Calculated properties

r2SCAN+U run on Al4Cr2O9 (P-3c1, #165), at 600 K finished: median free path of the heat carriers = 30 nm, median heat-carrier speed = 5.6 km/s, median heat-carrier lifetime = 5.0 ps
HSE06 + SOC run on tetragonal zinc orthotitanate, positive charge carriers (holes) finished: maximum PF/τ at 300 K = 24 ×10¹⁰ W/(m K² s), maximum PF/τ at 600 K = 36 ×10¹⁰ W/(m K² s), maximum PF/τ at 900 K = 36 ×10¹⁰ W/(m K² s)
r2SCAN run on Gd2WO6 (P212121, #19) finished: Gd RMS displacement per axis at 298 K = 0.070 angstrom, W RMS displacement per axis at 298 K = 0.062 angstrom, O RMS displacement per axis at 298 K = 0.086 angstrom
r2SCAN + SOC run on strontium pyroborate (P21/c, #14), positive charge carriers (holes) (remark: The holes are so heavy that they may hop rather than move in bands, which the calculation assumes) finished: thermopower S with 1e+18 carriers/cm³ at 600 K = 758 μV/K, thermopower S with 1e+19 carriers/cm³ at 600 K = 560 μV/K, thermopower S with 1e+20 carriers/cm³ at 600 K = 361 μV/K, thermopower S with 1e+21 carriers/cm³ at 600 K = 158 μV/K